Simulation summary

| Formula | Symmetry | Functional | Work function [eV] |
|---|---|---|---|
| MnFeGe₂ (101̄) surface | P2₁ | r2SCAN meta-GGA | 4.60 |